When hafnium(IV) nitride (space group C2/m) is calculated with r2SCAN shifted to the HSE06 gap, the computed energy difference ΔE (absorption onset minus band gap) is 0.26 eV, the photon energy at which the direct absorption coefficient reaches 10 μm⁻¹ is 2.74 eV, the direct-transition absorption coefficient α(589 nm) is 0.93 per μm and the ideal solar cell efficiency for a 0.5 μm thick absorber with direct absorption only is 17.7 %. We ran r2SCAN shifted to the HSE06 gap on F5 O1 Pb1 V1 (space group Pbcm) and found that its photon energy at which the direct absorption coefficient reaches 1 μm⁻¹ is 3.85 eV, its computed energy difference ΔE (absorption onset minus band gap) is 0.20 eV, its photon energy at which the direct absorption coefficient reaches 10 μm⁻¹ is 5.06 eV, its direct-transition absorption coefficient α(589 nm) is 0.00 per μm and its ideal solar cell efficiency for a 0.5 μm thick absorber with direct absorption only is 0.3 %. When Mo3 N1 Ni1 Pt1 (space group P2₁3) is calculated with DFT-r2SCAN, the number of electrons in occupied 2p states per N atom is 4.0 and the nitrogen 2p band centre (filled states only, Fermi level at zero) is -6.36 eV. When Cu2 Sc3 Zn1 (space group P-3m1) is calculated with DFT-r2SCAN, the modulus of rigidity is 47.1 GPa, the Young modulus is 121 GPa, the Poisson ratio (ν) is 0.28, the mass density is 5.19 g cm⁻³, the bulk modulus is 91.0 GPa and the elastic anisotropy index Aᵁ is 0.42.